Computed values

Calculations on an O atom (of a hydroxyl; neighbours In at 2.22 Å (which has 6 O), In at 2.26 Å (6 O), Zn at 2.29 Å (5 O); H at 0.973 Å; 0.97 Å from the defect) at interstitial H (charge +1; as a hydroxyl; nearest metals Zn at 2.3 Å, Zn at 2.5 Å, In at 2.7 Å, In at 2.7 Å and In at 2.7 Å) in indium zinc oxide (amorphous, 1 In per 2 Zn) with r2SCAN with half a core hole (remark: such values missed their lab check; a learned potential made the glass) yield a chemical shift of the O K absorption edge onset vs. the same atom with the defect absent of 1.96 eV and a ΔE_centroid (O K-edge XAS, relative to the same atom without the defect) of 1.30 eV.
Calculations on an adlayer of atomic Al on Al/Cu-terminated η2-CuAl(001) (axes b < c < a) (in-plane cell area 1.23 nm²) with optB88-vdW//rev-vdW-DF2 (remark: not checked against measurements) yield an average formation energy per adsorbed species at 12.2 per square nanometre, referred to solid aluminum of -0.04 eV, an average formation energy per adsorbed species at 14.6 per square nanometre, referred to solid aluminum of -0.02 eV and an average formation energy per adsorbed species at 17.0 per square nanometre, referred to solid aluminum of 0.01 eV.